Simulation summary

formula, symmetry, system, functional, remark, electron effective mass m* [mₑ]
monoclinic ordered Hg0.4Zn0.6Te, #8, -, r2SCAN meta-GGA, -, 0.06
orthorhombic Mg4N2HF, #74, -, mBJ, -, 0.81
monoclinic MoWSSe3, #10, "freestanding sheet, 1 layer", MS1, -, 0.43
Rb2Co2NiS4, Fmmm, -, HSE06 hybrid DFT, -, 0.86
monoclinic SnNaF2Br, #11, -, MS0, -, 0.79
A-type La2O3, -, -, HISS, -, 0.97
CdBr2, R-3m, -, r²SCAN+D3(BJ), -, 0.29
trigonal ZnGeWO6, #163, -, DFT (PBEsol), -, 1.10
monoclinic ordered BaAs2.5P0.5, #8, -, mBEEF, -, 0.42
orthorhombic MnSeO4, #63, -, DFT-LDA, doubtful, 0.94
hexagonal ZrSe2, #186, "freestanding sheet, 4 layers", HSE06+D3, -, 0.38
Ba2CaAg2S4, C2/m, -, DFT (PBEsol), -, 0.30
orthorhombic NaH3O2, #61, "freestanding sheet, 1 layer", r²SCAN+D3(BJ), -, 0.69
rhombohedral Rh3Li2NaS6, #148, -, r2SCAN meta-GGA, doubtful, 0.61
rhombohedral CoI3, #148, -, rVV10, doubtful, 1.71
monoclinic HgCdZn2Te3Se, #8, -, r2SCAN meta-GGA, -, 0.07
hexagonal NiO2, #186, "freestanding sheet, 2 layers", optPBE-vdW, -, 0.92
monoclinic SnSiS2Te2, #4, -, MS0, -, 0.98
CsTaP2O8, C2/m, -, r2SCAN meta-GGA, doubtful, 1.26
YBr3, R-3, "sheet, 4 layers", r²SCAN+D3(BJ)-ATM, -, 1.26
WSSe, Pnma, -, rVV10, doubtful, 0.55
monoclinic ordered HfS0.2Se1.8, #8, "freestanding sheet, 1 layer", r²SCAN+D3(BJ), doubtful, 0.38
cubic ordered Ba0.25Sr0.75Po, #221, -, DFT (PBEsol), -, 0.33
orthorhombic AlZn2NO2, #36, -, r²SCAN+D3(BJ)-ATM, -, 0.27
monoclinic Li2B2Se3S, #5, -, DFT (PBEsol), -, 0.40
rhombohedral Al5P2As2Sb, #160, -, TASK, -, 0.32
rhombohedral Al4Ag3CuO8, #166, -, r2SCAN meta-GGA, -, 0.56
rhombohedral SnMgSi2O6, #146, "freestanding sheet, 2 layers", r²SCAN+rVV10, -, 1.11
AgBSe2, P-1, "sheet, 2 layers", r²SCAN+D3(BJ), -, 0.41
Na2CdSiS4, I-42m, -, r2SCAN meta-GGA, -, 0.34
MgHg2Se3, Imm2, -, r2SCAN meta-GGA, -, 0.06
tetragonal TiAg2MgSe4, #82, -, optB86b-vdW, doubtful, 0.99